Computed values

With ωB97X-D3(BJ), we obtain for the gas-phase protolysis GeCl4 + (CH3)3CNH2 → GeCl3NHC(CH3)3 + HCl a change in entropy from reactants to products at 298 K and 1 bar of -13.7 J/(mol K) and a change in zero-point energy on reaction of -11.4 kJ/mol. Calculations on the gas-phase ligand exchange Rh(hfac)(CO)2 + Zn(C2H5)2 → Rh(C2H5)(CO)2 + Zn(C2H5)(hfac) (hfac: hexafluoroacetylacetonate) with ωB97X-D3(BJ) yield a change in entropy from reactants to products at 298 K and 1 bar of 6.0 J/(mol K) and a change in zero-point energy on reaction of -3.1 kJ/mol. With ωB97X-D3(BJ), we obtain for the gas-phase ligand exchange Pt(CH3)2(cod) + Al(CH3)2Cl → Pt(CH3)(cod)Cl + Al(CH3)3 (cod: 1,5-cyclooctadiene) a change in entropy from reactants to products at 298 K and 1 bar of 3.6 J/(mol K) and a change in zero-point energy on reaction of -3.1 kJ/mol. With ωB97X-D3(BJ), we obtain for the gas-phase ligand exchange MoCp2Cl2 + Si2H6 → MoHCp2Cl + SiH3SiH2Cl a change in entropy from reactants to products at 298 K and 1 bar of 6.3 J/(mol K) and a change in zero-point energy on reaction of 2.4 kJ/mol. With ωB97X-D3(BJ), we obtain for the gas-phase reaction MoO2(acac)2 + C6H5OH → MoO2(OC6H5)(acac) + Hacac (second reactant: a molecular model of a phenolic hydroxyl; surface modeled: an oxidised carbon mask, or a resist; Hacac: acetylacetone (enol), acac: acetylacetonate) a change in entropy from reactants to products at 298 K and 1 bar of 16.2 J/(mol K) and a change in zero-point energy on reaction of 0.2 kJ/mol. With ωB97X-D3(BJ), we obtain for the gas-phase protolysis Rh(EtCp)(cod) + N2H4 → Rh(NH2NH)(cod) + EtCpH (EtCpH: 1-ethylcyclopentadiene, cod: 1,5-cyclooctadiene) a change in entropy from reactants to products at 298 K and 1 bar of 28.1 J/(mol K) and a change in zero-point energy on reaction of -4.1 kJ/mol. Calculations on the gas-phase formation of MoO₂ClI and SiCl₃I from MoO₂I₂ and SiCl₄ via ligand exchange with ωB97X-D3(BJ) yield a change in entropy from reactants to products at 298 K and 1 bar of 20.0 J/(mol K) and a change in zero-point energy on reaction of -0.5 kJ/mol. Calculations on the gas-phase protolysis Ir(Me-amd)(CO)2 + HCOOH → Ir(HCOO)(CO)2 + HMe-amd (HMe-amd: N,N'-dimethylacetamidine, Me-amd: N,N'-dimethylacetamidinate) with ωB97X-D3(BJ) yield a change in entropy from reactants to products at 298 K and 1 bar of -0.3 J/(mol K) and a change in zero-point energy on reaction of 3.3 kJ/mol. Calculations on the gas-phase ligand exchange via proton transfer ScCl₃ + CH₃C(O)OH → Sc(CH₃C(O)O)Cl₂ + HCl with ωB97X-D3(BJ) yield a change in entropy from reactants to products at 298 K and 1 bar of -27.8 J/(mol K) and a change in zero-point energy on reaction of -11.7 kJ/mol. With ωB97X-D3(BJ), we obtain for the gas-phase formation of PtHF₅ and SiF(CH₃)₃ from PtF₆ and SiH(CH₃)₃ via ligand exchange (remark: a species has a lower, rearranged form) a change in entropy from reactants to products at 298 K and 1 bar of 41.3 J/(mol K) and a change in zero-point energy on reaction of -2.3 kJ/mol. Calculations on the gas-phase formation of HfH(CH₃O)₃ and GeH₃OCH₃ from Hf(CH₃O)₄ and GeH₄ via ligand exchange with ωB97X-D3(BJ) yield a change in entropy from reactants to products at 298 K and 1 bar of 28.4 J/(mol K) and a change in zero-point energy on reaction of 2.0 kJ/mol. Calculations on the gas-phase reaction MoCp2H2 → MoCp2 + H2 with PBE0-D3(BJ) (remark: not checked against measurements) yield a ΔS(298 K, 1 bar) for the reaction of 140 J/(mol K). With ωB97X-D3(BJ), we obtain for the gas-phase formation of ReHF₅ and AlH₂F from ReF₆ and AlH₃ via ligand exchange a change in entropy from reactants to products at 298 K and 1 bar of 36.1 J/(mol K) and a change in zero-point energy on reaction of 9.0 kJ/mol. With ωB97X-D3(BJ), we obtain for the homogeneous gas-phase protolytic reaction between Hf(CH₃O)₂(OH)₂ and H₂O producing Hf(CH₃O)(OH)₃ and CH₃OH a change in entropy from reactants to products at 298 K and 1 bar of 16.8 J/(mol K) and a change in zero-point energy on reaction of 1.6 kJ/mol. With ωB97X-D3(BJ), we obtain for the gas-phase protolysis InCp + CH3C(O)OH → In(CH3C(O)O) + CpH a change in entropy from reactants to products at 298 K and 1 bar of 13.8 J/(mol K) and a change in zero-point energy on reaction of -3.6 kJ/mol. With ωB97X-D3(BJ), we obtain for the gas-phase ligand exchange Ru(acac)2(CO)2 + SiH2I2 → Ru(acac)I(CO)2 + SiH2IOC(CH3)(CHC(CH3)(O)) (acac: acetylacetonate) a change in entropy from reactants to products at 298 K and 1 bar of 21.5 J/(mol K) and a change in zero-point energy on reaction of 1.1 kJ/mol. Calculations on the gas-phase formation of Ga(CH₃)₃ and Al(C₂H₅)(CH₃)₂ from Ga(C₂H₅)(CH₃)₂ and Al(CH₃)₃ via ligand exchange with ωB97X-D3(BJ) yield a change in entropy from reactants to products at 298 K and 1 bar of -0.7 J/(mol K) and a change in zero-point energy on reaction of 0.6 kJ/mol. With ωB97X-D3(BJ), we obtain for the gas-phase formation of CoClI and SiH₂ClI from CoCl₂ and SiH₂I₂ via ligand exchange a change in entropy from reactants to products at 298 K and 1 bar of 11.0 J/(mol K) and a change in zero-point energy on reaction of 1.0 kJ/mol. With ωB97X-D3(BJ), we obtain for the gas-phase ligand exchange Co(tmeda)Cl2 + Al(CH3)3 → Co(tmeda)(CH3)Cl + Al(CH3)2Cl (tmeda: tetramethylethylenediamine) a change in entropy from reactants to products at 298 K and 1 bar of 13.7 J/(mol K) and a change in zero-point energy on reaction of -0.6 kJ/mol. With ωB97X-D3(BJ) (ωB97X-V for some structures), we obtain for the gas-phase protolysis Ru(Me-amd)2(CO)2 + (CH3)3CNH2 → Ru((CH3)3CNH)(Me-amd)(CO)2 + HMe-amd (HMe-amd: N,N'-dimethylacetamidine, Me-amd: N,N'-dimethylacetamidinate) a change in entropy from reactants to products at 298 K and 1 bar of 16.0 J/(mol K) and a change in zero-point energy on reaction of -1.5 kJ/mol. With ωB97X-D3(BJ), we obtain for the gas-phase silylation Pt(MeCp)(CH3)3 + SiH4 → Pt(SiH3)(CH3)3 + MeCpH (MeCpH: 1-methylcyclopentadiene) (remark: a species has a lower, rearranged form) a change in entropy from reactants to products at 298 K and 1 bar of 56.6 J/(mol K). With ωB97X-D3(BJ), we obtain for the gas-phase protolysis RuH3F2 + H2 → RuH4F + HF a change in entropy from reactants to products at 298 K and 1 bar of 23.0 J/(mol K) and a change in zero-point energy on reaction of 6.6 kJ/mol. Calculations on the gas-phase protolysis Rh(EtCp)(CO)2 + CH₃OH → Rh(CH₃O)(CO)₂ + EtCpH (EtCpH: 1-ethylcyclopentadiene) with ωB97X-D3(BJ) yield a change in entropy from reactants to products at 298 K and 1 bar of 31.7 J/(mol K) and a change in zero-point energy on reaction of -3.1 kJ/mol. With ωB97X-D3(BJ), we obtain for the homogeneous gas-phase protolytic reaction between Pt(CH₃)Cl(CO)₂ and HCl producing PtCl₂(CO)₂ and CH₄ a change in entropy from reactants to products at 298 K and 1 bar of -16.0 J/(mol K) and a change in zero-point energy on reaction of 6.9 kJ/mol. With ωB97X-D3(BJ), we obtain for the gas-phase formation of Ti(C₂H₅)(CH₃)Cl₂ and Al(C₂H₅)₂Cl from Ti(CH₃)Cl₃ and Al(C₂H₅)₃ via ligand exchange a change in entropy from reactants to products at 298 K and 1 bar of 17.8 J/(mol K) and a change in zero-point energy on reaction of -1.5 kJ/mol. With ωB97X-D3(BJ), we obtain for the gas-phase formation of Ti(CH₃)₂I₂ and Al(CH₃)₂I from Ti(CH₃)I₃ and Al(CH₃)₃ via ligand exchange a change in entropy from reactants to products at 298 K and 1 bar of 20.6 J/(mol K) and a change in zero-point energy on reaction of -1.5 kJ/mol. Calculations on the gas-phase protolysis Ta(CH3O)(CH3)2Cl2 + CH3OH → Ta(CH3O)2(CH3)Cl2 + CH4 with ωB97X-D3(BJ) yield a change in entropy from reactants to products at 298 K and 1 bar of -34.7 J/(mol K) and a change in zero-point energy on reaction of 0.2 kJ/mol.